short-circuited TiN(111)/wz-Al0.67Sc0.33N(0001)/TiN(111) heterostructure with each electrode terminated by its Ti plane, 8 cation planes thick, ordered alloy with zigzag chains of the rarer cation, rock-salt TiN strained to fit the film, abrupt single-domain model, with Al in place of all the outermost cations at its top interface, polarized toward the top interface
functional: LDA on r²SCAN+rVV10 geometries
remark: the same calculation in HSE06 missed its lab check; the electrode is strained by up to 5.6%
electron barrier (interface that the polarization points away from): 0.40 eV
electron barrier (interface that the polarization points toward): 1.33 eV
hole barrier (interface that the polarization points away from): 2.40 eV
hole barrier (interface that the polarization points toward): 1.46 eV

short-circuited metal-insulator-metal stack (metal: W(110), insulator: wurtzite Al0.67Sc0.33N(0001)), 8 cation planes thick, ordered alloy with zigzag chains of the rarer cation, bcc W strained to fit the film, abrupt single-domain model, with 1/3 N removed for each outermost cation at its top interface, polarized away from the top interface
functional: PBEsol on r²SCAN+rVV10 geometries
remark: the same calculation in HSE06 missed its lab check
electron barrier (interface that the polarization points away from): 0.73 eV
electron barrier (interface that the polarization points toward): 1.21 eV
hole barrier (interface that the polarization points away from): 2.10 eV
hole barrier (interface that the polarization points toward): 1.63 eV

short-circuited TiN(111)/Pca2_1-Hf0.5Zr0.5O2(001)/TiN(111) heterostructure with each electrode terminated by its Ti plane, 8 cation planes thick, ordered alloy, rock-salt TiN strained to fit the film, single domain, polarization counted from cubic fluorite, with Ga in place of all the outermost cations and 1/2 O removed for each outermost cation at its top interface, polarized toward the top interface
functional: PBEsol on r²SCAN+rVV10 geometries
remark: the same calculation in HSE06 missed its lab check; an interface reacted
electron barrier (interface that the polarization points away from): 0.83 eV
electron barrier (interface that the polarization points toward): 1.40 eV
hole barrier (interface that the polarization points away from): 3.22 eV
hole barrier (interface that the polarization points toward): 2.65 eV

short-circuited W(110)/Hf0.5Zr0.5O2(001)/W(110) capacitor with a polar Pca2_1 film, 8 cation planes thick, ordered alloy, bcc W strained to fit the film, abrupt single-domain model, polarization counted from cubic fluorite, with Mg in place of all the outermost cations and 1 O removed for each outermost cation at its top interface, polarized toward the top interface
functional: PBEsol on r²SCAN+rVV10 geometries
remark: the same calculation in HSE06 missed its lab check; the film became distorted at an interface
electron barrier (interface that the polarization points away from): 1.37 eV
electron barrier (interface that the polarization points toward): 2.07 eV
hole barrier (interface that the polarization points away from): 2.68 eV
hole barrier (interface that the polarization points toward): 1.97 eV